Crystal; Case; Method; Remark; Result
splitting of the silicon–nitrogen bond of Si(NH2)2-NH in the Si(NH2)2NH(SiH2NH)2 ring, a molecular model of silicon nitride, on reaction with H3PO4 in water; plus 3 explicit H2O, etchant conc. 1 M, proceeding associatively; ωB97M-V/C-PCM//B3LYP-D4; "this method missed its lab check; ωB97M-V's Si-N barriers are far below those from measured etch rates"; "Gibbs energy barrier at 25 °C (largest rise from the reactants or any minimum reached first) 13.4 kJ/mol; log10 of the Eyring rate per bond in s⁻¹ (25 °C, 1 mol/L of etchant) 10.5"
the aqueous cleavage of the Ga-As bond of Ga(OH)2(H2O)-AsH2 (a cluster model of GaAs) by HCl; 3 further explicit waters, etchant at 1 mol/L, its parts already together, direct path with no adduct; ωB97M-V/SMD//B3LYP-D4; "this method missed its lab check; a lower path may exist; the metal has fewer neighbors than in many solids, so may react far more easily than its film; the metal may hold too few waters; ωB97M-V's barriers on metals are below measured ones"; "Gibbs energy barrier at 25 °C (largest rise from the reactants or any minimum reached first, even off the path) 90.6 kJ/mol; log10 of the Eyring rate per bond in s⁻¹ (25 °C, 1 mol/L of preassociated etchant) -3.1"
Si-Ge bond breaking by OH⁻(aq) in SiGe modeled as a Si(SiH3)2(OH)-GeH3 cluster; 3 extra explicit H2O, [etchant] = 1 M, direct route, no adduct; r2SCAN-D4/SMD//B3LYP-D4; "this method missed its lab check; ωB97M-V's barriers for Ge and SiGe are far above those from measured etch rates"; "Gibbs energy barrier at 25 °C (largest rise from the reactants or any minimum reached first) 60.4 kJ/mol; log10 of the Eyring rate per bond in s⁻¹ (25 °C, 1 mol/L of etchant) 2.2"
aqueous cleavage of the Ga-O bond of Ga(OH)2(H2O)-OSi(OH)3 (a cluster model of a silicate of Ga) by water; model with 3 extra explicit waters, bond hydrolysis in pure water; ωB97M-V/SMD//B3LYP-D4; "this method missed its lab check; rough, as its top isn't a saddle; the metal has fewer neighbors than in many solids, so may react far more easily than its film; the metal may hold too few waters; ωB97M-V's barriers on metals are below measured ones; forms with a further bridge, which can be much lower, were left out"; "Gibbs energy barrier at 25 °C (largest rise from the reactants or any minimum reached first) 32.8 kJ/mol; log10 of the Eyring rate per bond in s⁻¹ (25 °C, in pure water) 7.0"
aqueous Si–N bond cleavage in Si(NHSiH3)3-NH2 (Si3N4 cluster model) by H2O with the assistance of H2SO4; 3 extra explicit H2O, [preassociated etchant] = 1 M, associative mechanism; ωB97M-V/C-PCM//B3LYP-D4; "this method missed its lab check; ωB97M-V's Si-N barriers are far below those from measured etch rates"; "Gibbs energy barrier at 25 °C (largest rise from the reactants or any minimum reached first) 40.8 kJ/mol; log10 of the Eyring rate per bond in s⁻¹ (25 °C, 1 mol/L of preassociated etchant) 5.6"
aqueous cleavage of the Sn-O bond of Sn(OH)3-OGa(OH)2(H2O) (a cluster model of an oxide of In, Ga, Zn or Sn, such as IGZO or ITO) by H2O2 (keeping its O-O bond); microsolvated by 3 additional H2O, etchant at 1 M, associative route (new group binds the metal first), not the lowest identified; LC-ωPBE-D3(BJ)/SMD//B3LYP-D4; "this method missed its lab check; the metal has fewer neighbors than in many solids, so may react far more easily than its film; the metal may hold too few waters; ωB97M-V's barriers on metals are below measured ones; forms with a further bridge, which can be much lower, were left out"; Gibbs energy barrier at 25 °C (largest rise from the reactants or any minimum reached first) 49.9 kJ/mol
the aqueous cleavage of the Si-Si bond of SiH2(OH)-SiH3 (a cluster model of silicon) by HF2⁻; 3 further explicit waters, etchant at 1 mol/L, an alternative to the lowest path found, associative path; ωB97M-V/C-PCM//B3LYP-D4; this method missed its lab check; Gibbs energy barrier at 25 °C (largest rise from the reactants or any minimum reached first) 62.7 kJ/mol
wet-etch reaction in which liquid water breaks the Si-Si bond of silicon modeled as a SiH2(OH)-SiH2SiH3 cluster; +3 explicit H2O, pure H2O, associative, not the lowest path found; r2SCAN-D4/SMD//B3LYP-D4; this method missed its lab check; Gibbs energy barrier at 25 °C (largest rise from the reactants or any minimum reached first) 90.0 kJ/mol
aqueous cleavage of the B-N bond of B(OH)2-NHB(NH2)2 (a cluster model of boron nitride) by OH⁻; plus 3 explicit H2O, etchant conc. 1 M, proceeding associatively; LC-ωPBE-D3(BJ)/SMD//B3LYP-D4; this method missed its lab check; "Gibbs energy barrier at 25 °C (largest rise from the reactants or any minimum reached first) 67.1 kJ/mol; log10 of the Eyring rate per bond in s⁻¹ (25 °C, 1 mol/L of etchant) 1.0"
Si–H oxidation in Si(SiH3)3–H (Si cluster model) by H2SO5(aq); +3 explicit H2O, [preassociated etchant] = 1 M, one-step oxidation; ωB97M-V/SMD//B3LYP-D4; "this method missed its lab check; B3LYP-D4 and ωB97M-V disagree, so the saddle may be misplaced; probably too high, as this functional overestimates saddles with a long O-O bond"; "Gibbs energy barrier at 25 °C (largest rise from the reactants or any minimum reached first) 139.4 kJ/mol; log10 of the Eyring rate per bond in s⁻¹ (25 °C, 1 mol/L of preassociated etchant) -11.6"
aqueous-phase attack of the H2PO4⁻ ion that cleaves the Si–N bond of SiF3-N(SiH3)2 (a cluster representing silicon nitride); plus 3 explicit H2O, etchant conc. 1 M, proceeding associatively; ωB97M-V/SMD//B3LYP-D4; "this method missed its lab check; another path, with a much lower barrier, may be taken instead; ωB97M-V's Si-N barriers are far below those from measured etch rates"; "Gibbs energy barrier at 25 °C (largest rise from the reactants or any minimum reached first) 34.1 kJ/mol; log10 of the Eyring rate per bond in s⁻¹ (25 °C, 1 mol/L of etchant) 6.8; log10 of the second-order Eyring rate constant per bond in L mol⁻¹ s⁻¹ (25 °C, dilute limit) 6.8"
the aqueous cleavage of the Si-O bond of SiF3-OB(OH)3⁻ (a cluster model of borosilicate glass) by HF2⁻; 3 further explicit waters, etchant at 1 mol/L, associative path; ωB97M-V/C-PCM//B3LYP-D4; "this method missed its lab check; continuum solvation is poor at so high a charge"; "Gibbs energy barrier at 25 °C (largest rise from the reactants or any minimum reached first) 37.4 kJ/mol; log10 of the Eyring rate per bond in s⁻¹ (25 °C, 1 mol/L of etchant) 6.2"